{"formula": "W3MoS7Se", "sg": "P3m1", "case": "-1.5% uniaxial strain along [1-100], other dimensions held", "xc": "PBE+D3(BJ)", "remark": "doubtful", "electron effective mass [m_e]": 0.56}
{"formula": "tetragonal ordered Ge0.5Si0.5O2", "sg": "I41/amd", "case": "on the lattice of HfSiO4", "xc": "DFT (r2SCAN)", "electron effective mass [m_e]": 0.18}
{"formula": "monoclinic Ge3CO8", "sg": "C2", "xc": "DFT (PBEsol)", "electron effective mass [m_e]": 0.49}
{"formula": "orthorhombic CuBiOCl2", "sg": "Cmcm", "xc": "r2SCAN+D3(BJ)", "electron effective mass [m_e]": 0.43}
{"formula": "trigonal SnPBr", "sg": "P3m1", "xc": "DFT (LDA)", "remark": "doubtful: the gap is so narrow that the bands may be inverted", "electron effective mass [m_e]": 0.36}
{"formula": "rhombohedral NaLiTaNbO6", "sg": "R3", "case": "-0.5% uniaxial strain along [1-100]", "xc": "RPBE", "electron effective mass [m_e]": 1.35}
{"formula": "cubic Cs2RbYF6", "sg": "Fm-3m", "xc": "DFT (PBEsol)", "electron effective mass [m_e]": 0.46}
{"formula": "ZnSiCS", "sg": "P3m1", "xc": "RPBE", "electron effective mass [m_e]": 0.37}
{"formula": "CaSO4", "sg": "F-43m", "xc": "RPBE", "electron effective mass [m_e]": 0.70}
{"formula": "triclinic TiSi2GeO8", "sg": "P-1", "case": "at 4 GPa", "xc": "DFT (r2SCAN)", "remark": "doubtful", "electron effective mass [m_e]": 2.28}
{"formula": "tetragonal Na2TaNbO6", "sg": "P4/mmm", "case": "+2.25% shear strain between [001] and [100]", "xc": "DFT (PBE)", "remark": "doubtful", "electron effective mass [m_e]": 0.40}
{"formula": "trigonal ordered In0.5Ga0.5N", "sg": "P3m1", "xc": "DFT (PBE)", "remark": "doubtful: the gap is so narrow that the bands may be inverted", "electron effective mass [m_e]": 0.04}
{"formula": "trigonal Pb2Zn2S3Se", "sg": "P3m1", "xc": "DFT (LDA)", "electron effective mass [m_e]": 0.67}
{"formula": "orthorhombic BaCdOS", "sg": "Cmcm", "xc": "DFT (PBEsol)", "electron effective mass [m_e]": 0.23}
{"formula": "tetragonal Sr2ZrPbO6", "sg": "P4/mmm", "xc": "DFT (PBEsol)", "electron effective mass [m_e]": 0.23}
{"formula": "tetragonal Li2ZnSnS4", "sg": "I-4", "xc": "DFT (PBE)", "electron effective mass [m_e]": 0.37}
{"formula": "monoclinic ordered AlP0.5As0.5", "sg": "Cm", "xc": "PW91", "remark": "doubtful", "electron effective mass [m_e]": 0.32}
{"formula": "trigonal ordered Cd0.25Zn0.75S", "sg": "P3m1", "case": "+2.4% uniaxial strain along [1-100]", "xc": "DFT (PBE)", "electron effective mass [m_e]": 0.16}
{"formula": "tetragonal KYHf2O6", "sg": "P4/mmm", "xc": "DFT (r2SCAN)", "electron effective mass [m_e]": 0.53}
{"formula": "trigonal MnZnOS", "sg": "P3m1", "xc": "PBE+U", "electron effective mass [m_e]": 0.16}
{"formula": "rhombohedral Li2PBiO6", "sg": "R3", "xc": "DFT (PBEsol)", "electron effective mass [m_e]": 0.55}
{"formula": "orthorhombic Ti2SiGeO8", "sg": "Imm2", "case": "on the lattice of Sn2SiGeO8", "xc": "LAK", "electron effective mass [m_e]": 1.39}
{"formula": "orthorhombic Ba2TiSnO6", "sg": "Pmm2", "case": "-1.2% biaxial strain in the (100) plane", "xc": "DFT (PBE)", "electron effective mass [m_e]": 0.36}
{"formula": "orthorhombic Zn5Hg2SeTe6", "sg": "Imm2", "xc": "DFT (r2SCAN)", "electron effective mass [m_e]": 0.08}
{"formula": "InGaSSe", "case": "2D sheet, +1% uniaxial strain along a shortest lattice vector", "xc": "PBEsol+D3(BJ)", "electron effective mass [m_e]": 0.20}
{"formula": "monoclinic Si8CGe7", "sg": "C2", "case": "+1.5% biaxial strain in the (001) plane", "xc": "DFT (LDA)", "remark": "doubtful: the gap is so narrow that the bands may be inverted", "electron effective mass [m_e]": 0.28}
{"formula": "tetragonal NaLaGe2O6", "sg": "I-42m", "xc": "WC", "electron effective mass [m_e]": 0.35}
{"formula": "beta-Ge3N4", "sg": "P63/m", "xc": "LAK", "electron effective mass [m_e]": 0.26}
{"formula": "cubic ZnSO4", "sg": "F-43m", "xc": "DFT (LDA)", "electron effective mass [m_e]": 0.52}
{"formula": "monoclinic InGa2Al2As5", "sg": "Cm", "case": "+1% biaxial strain in the (001) plane", "xc": "r2SCAN+D3(BJ)", "electron effective mass [m_e]": 0.08}
{"formula": "monoclinic ordered Sb2S1.5Se1.5", "sg": "P2/m", "xc": "r2SCAN+rVV10", "electron effective mass [m_e]": 0.19}
{"formula": "orthorhombic Ge2N2O", "sg": "Cmc21", "case": "-1.5% uniaxial strain along [001], other dimensions held", "xc": "GLLB-SC", "electron effective mass [m_e]": 0.34}